Calculated properties

Compound & Symmetry & Case & Method & Result \\
\hline
MgMn2O3 & Immm & on the lattice of MgCu2O3 & TM & density of states within about 0.4 eV of the Fermi level 0.276 states/eV per atom; spin polarisation near the Fermi level -0.88 %; largest spin moment on one atom 4.232 μB \\
9R-BaRuO3 & R-3m & +1.6% uniaxial strain along [0001] & r2SCAN+SOC & density of states within about 0.4 eV of the Fermi level 0.578 states/eV per atom; energy relative to the unstrained cell 2.441 meV/atom; uniaxial stress, positive in tension 3.511 GPa \\
Nb$_{6}$Mn$_{4}$AgPd & No. 139 & - & GGA-PBEsol & density of states within about 0.4 eV of the Fermi level 0.734 states/eV per atom; shear modulus (Hill average) 75.34 GPa; Young's modulus (Hill average) 201.4 GPa; highest zone-centre vibration of the computed cell 301.7 cm⁻¹; energy of mixing from Nb3Mn2Pd and Nb3Mn2Ag in the P4/mmm structure 4.165 meV/atom; Poisson's ratio (Hill average) 0.337 \\
Be$_{3}$RuTi$_{4}$ & No. 229 & - & LDA & density of states within about 0.4 eV of the Fermi level 0.521 states/eV per atom \\
ordered Hf$_{0.5}$Zr$_{0.5}$H$_{2}$ & No. 123 & - & r²SCAN & density of states within about 0.4 eV of the Fermi level 0.203 states/eV per atom; highest zone-centre vibration of the computed cell 1381 cm⁻¹; energy of mixing from ZrH2 and HfH2 in the I4/mmm structure -1.094 meV/atom \\
ordered Y$_{3}$Al$_{0.5}$Ga$_{0.5}$Se$_{2}$ & No. 12 & +1.5% biaxial strain in the (001) plane & r²SCAN & density of states within about 0.4 eV of the Fermi level 0.244 states/eV per atom; energy relative to the unstrained cell 3.974 meV/atom; mean in-plane stress, positive in tension 1.657 GPa \\
Mn$_{3}$CoSn$_{8}$ & No. 89 & - & r²SCAN & density of states within about 0.4 eV of the Fermi level 0.521 states/eV per atom; spin polarisation near the Fermi level -5.93 %; largest spin moment on one atom 4.005 μB \\
Zr$_{6}$ScGa$_{2}$C$_{3}$ & No. 12 & - & LDA & density of states within about 0.4 eV of the Fermi level 0.813 states/eV per atom \\